First-principles data

| Formula | Symmetry | Theory | Formation energy [eV per atom] |
|---|---|---|---|
| monoclinic Ag$_6$Au$_2$Ga | C2/m | r²SCAN | -0.02 |
| CoPa2S6 | P21/c | r²SCAN | -1.50 |
| Pt3Zn2Ga | P-3m1 | r²SCAN | -0.57 |
| triclinic Li$_4$SnP$_6$O$_{18}$ | P1 | r²SCAN | -2.32 |
| monoclinic K$_2$NaPaBr$_8$ | P2/m | r2SCAN+rVV10 | -1.68 |
| Rb2ScInO4 | P-3m1 | r²SCAN | -2.33 |
| trigonal LaPt$_2$ZnGa$_2$ | P$\bar{3}$m1 | r²SCAN | -0.87 |
| orthorhombic Ca$_{11}$AlAs$_9$ | Iba2 | r²SCAN | -1.35 |
| orthorhombic CaZnOS | Pnma | r²SCAN | -2.08 |
| hexagonal Ti$_6$CoAs$_2$ | P$\bar{6}$2m | r²SCAN | -0.72 |
| cubic CaScNi$_4$ | F$\bar{4}$3m | r²SCAN | -0.26 |
| rhombohedral Sc$_4$PdPt$_2$Au | R$\bar{3}$m | r²SCAN | -1.10 |
| orthorhombic EuNi$_2$PH | Cmcm | r²SCAN | -0.76 |
| orthorhombic Y$_4$Rh$_3$Ge | Pmm2 | r²SCAN | -0.86 |
| trigonal Au$_4$Ga$_3$Sn$_3$ | P3m1 | r²SCAN | -0.16 |
| monoclinic KY(CO$_3$)$_2$ | C2/c | r²SCAN | -2.32 |
| Co3Ni2Rh | Fddd | r²SCAN | 0.00 |
| monoclinic Cs$_2$PaU$_2$S$_6$ | C2/m | r2SCAN+rVV10 | -1.81 |
| tetragonal NbMoIr$_2$ | P4/mmm | r²SCAN | -0.46 |
| rhombohedral Ni$_2$IrPdAl$_4$ | R$\bar{3}$m | r²SCAN | -0.79 |
| Na2ErScTe4 | P2/m | r2SCAN+rVV10 | -1.48 |
| monoclinic C$_7$H$_2$ClF$_3$O$_2$ | P2$_1$/c | r2SCAN+rVV10 | -0.69 |
| orthorhombic LuAlSi | Cmcm | r²SCAN | -0.63 |
| tetragonal TaPd$_{12}$Au$_3$ | P4/mmm | r²SCAN | -0.20 |